Calculated properties

Calculations on Hf_Np in rock-salt NpN (1 in 16) with BEEF-vdW yield a density of states within about 0.4 eV of the Fermi energy of 1.815 states/eV per atom, a near-EF spin polarization of 68.39 %, a cell spin magnetic moment of 47.33 μB and a maximum local spin moment of 3.226 μB.

With SG4, we obtain for PtNi3GeSi3 [R3, No. 146] (remark: doubtful: the average over energy may be far from the value at the Fermi level itself, and can even change the other way) a density of states within about 0.4 eV of the Fermi energy of 0.404 states/eV per atom.

With optPBE-vdW, we obtain for Zn_Al (next to 6 Al and 6 Co) in Co2NiAl [R3m, No. 160] (12.5% Zn) a density of states within about 0.4 eV of the Fermi energy of 1.048 states/eV per atom, a near-EF spin polarization of -44.34 %, a cell spin magnetic moment of 24.14 μB and a maximum local spin moment of 1.639 μB.

With HSEsol, we obtain for neutral W_Ge in W3MoGe2Si6 [C2/m, No. 12] (36-atom cell) a density of states within about 0.4 eV of the Fermi energy of 0.199 states/eV per atom.

Calculations on Sr2MgIr4Sn3 [P-4m2, No. 115] with PBEsol yield a density of states within about 0.4 eV of the Fermi energy of 0.419 states/eV per atom, a VRH shear modulus G of 36.11 GPa, a Young's modulus (Voigt–Reuss–Hill average) of 97.75 GPa, an elastic stiffness coefficient c11 of 151.7 GPa, an elastic stiffness coefficient c12 of 70.47 GPa and an elastic stiffness coefficient c13 of 100.7 GPa.

Calculations on neutral V_Sn in URhSn [P-62m, No. 189] (27-atom cell) with r2SCAN yield a density of states within about 0.4 eV of the Fermi energy of 0.982 states/eV per atom, a near-EF spin polarization of 53.63 %, a cell spin magnetic moment of 20.56 μB and a maximum local spin moment of 2.356 μB.

Calculations on Ir_Rh (site 2 of 2) in La8Rh5Ag [I-4, No. 82] (1 in 10) with MS-B86bl yield a density of states within about 0.4 eV of the Fermi energy of 0.608 states/eV per atom.

With HSE06, we obtain for Ni_Cu in Zr2CuTe4 [I4_1/amd, No. 141] (1 in 4) a density of states within about 0.4 eV of the Fermi energy of 0.382 states/eV per atom.

With r²SCAN+D3(BJ)-ATM, we obtain for Ti_V (next to 8 Pd and 4 V) in V3Pd5 [Cmmm, No. 65] (1 in 12) a density of states within about 0.4 eV of the Fermi energy of 1.065 states/eV per atom.

Calculations on Sr_Y in CaY2Al9 [R-3m, No. 166] (1 in 8) with HSE12 yield a density of states within about 0.4 eV of the Fermi energy of 0.346 states/eV per atom.

Calculations on neutral V_Sr in SrAu2Al2 [P4/nmm, No. 129] (40-atom cell) with PBEsol yield a density of states within about 0.4 eV of the Fermi energy of 0.492 states/eV per atom.

Calculations on a neutral Zn vacancy in Sr2Au6Zn3 [R-3c] (44-atom cell) with r2SCAN yield a density of states within about 0.4 eV of the Fermi energy of 0.327 states/eV per atom.

Calculations on Y_V in V2AlC MAX phase [P6_3/mmc, No. 194] (1 in 16) with r²SCAN+SOC yield a density of states within about 0.4 eV of the Fermi energy of 0.529 states/eV per atom.

With r²SCAN+SOC, we obtain for Nb_Mo (14-fold site) in Mo3Cr [P4/mmm, No. 123] (1 in 24) a density of states within about 0.4 eV of the Fermi energy of 0.619 states/eV per atom.

Calculations on Nb substituting for Zr in Hf2ZrC3 [P-3m1] (25% Nb) with LDA yield a density of states within about 0.4 eV of the Fermi energy of 0.189 states/eV per atom.

Calculations on As substituting for Cu in NiAs-type SnCu [P63/mmc] (12.5% As) with r²SCAN+D3(BJ) yield a density of states within about 0.4 eV of the Fermi energy of 0.350 states/eV per atom.

Calculations on CrAl [P4/nmm] with LDA yield a density of states within about 0.4 eV of the Fermi energy of 0.595 states/eV per atom.

Calculations on TaNiSi [Pnma, No. 62] with r2SCAN yield a density of states within about 0.4 eV of the Fermi energy of 0.541 states/eV per atom.

With rev-vdW-DF2, we obtain for A15 V3Ge [Pm-3n, No. 223] a density of states within about 0.4 eV of the Fermi energy of 1.289 states/eV per atom.

Calculations on Ti3AsSe3 [P63/m] with r2SCAN yield a density of states within about 0.4 eV of the Fermi energy of 0.667 states/eV per atom.

Calculations on AuAgCu2 [P4/mmm, No. 123] with r2SCAN yield a density of states within about 0.4 eV of the Fermi energy of 0.265 states/eV per atom.

With r²SCAN+SOC, we obtain for AlBiS2 [C2/m, No. 12] (remark: doubtful) a density of states within about 0.4 eV of the Fermi energy of 0.131 states/eV per atom.

Calculations on Zr4VIrGa2 [I4/mmm, No. 139] with r2SCAN yield a density of states within about 0.4 eV of the Fermi energy of 0.755 states/eV per atom.

With r2SCAN, we obtain for neutral V_Ti (site 1 of 3) in Ti3MoSi4 [Pm, No. 6] (32-atom cell) a density of states within about 0.4 eV of the Fermi energy of 0.497 states/eV per atom.